formula, symmetry, method, result
Co2IrBr8, P-1, r2SCAN+U+rVV10, site-projected magnetic moment of Ir 0.45 μ_B
Sc2MgIn, Cmcm, r²SCAN, elastic modulus c11 87.7 GPa; elastic modulus c12 59.2 GPa; elastic modulus c13 43.0 GPa; elastic modulus c22 116 GPa; elastic modulus c23 18.9 GPa; elastic modulus c33 125 GPa
Mn₂TiS₆, "P-3m1, No. 164", r2SCAN+rVV10, in-plane electron effective mass m*_ab 0.51 m0; conduction-band effective mass along c 47 m0
Ho₂O₂S, "P-3m1, No. 164", r²SCAN, Ho 5d PDOS per atom integrated over occupied states 1.4; centre of gravity of the occupied Ho 5d states with respect to the top of the valence band -3.07 eV; O 2p PDOS per atom integrated over occupied states 4.9; centre of gravity of the occupied O 2p states with respect to the top of the valence band -2.76 eV; S 3p PDOS per atom integrated over occupied states 4.8; centre of gravity of the occupied S 3p states with respect to the top of the valence band -1.58 eV